DFT results

## MnFe₃ in P4/mmm
MS-B86bl results
density of states within about 0.2 eV of the Fermi level: 0.657 states/eV per atom
mean Fermi velocity: 3.305 10⁵ m/s
spin polarisation near the Fermi level: 25.94 %
largest spin moment on one atom: 2.374 μB

## B₂NP in Pmc2₁, Te_P center, 1 in 16
GGA-PBEsol results
remark: doubtful: the cell isn't fully relaxed
substitution energy: 5.4 eV

## Ba3Au2Ge4, (001) film, about 9 Å thick (on the ordered crystal's own axes), with Ca for the outermost Ba
GGA-PBEsol results
density of states within about 0.2 eV of the Fermi level: 0.689 states/eV per atom

## MgPbSnS₃ (112̄0) in P3m1, 9.9 Å film
GGA-PBEsol results
ionization potential: 4.3 eV